monoclinic Ba2VS4 (P2_1/m) by r2SCAN+rVV10 (remark: the magnetic order is undecided) -> maximum local magnetic moment 0.85 μB, magnetisation μ0M 0.06 T
trigonal Pt2Ga2Al (P-3m1), C_{i} by DFT (r2SCAN) -> single-atom carbon binding energy in the host -3.87 eV, ΔV on adding one C atom 11.5 Å3, change in total magnetization of the cell upon insertion of one C atom 0.00 μB
monoclinic La2NbO5 (C2/m), (110) surface by DFT (r2SCAN) -> γ_surf 0.79 J m⁻²
rhombohedral P4O9 (tetraphosphorus nonaoxide) (R-3c), (11-23) surface by r2SCAN+rVV10 -> γ_surf 0.24 J m⁻²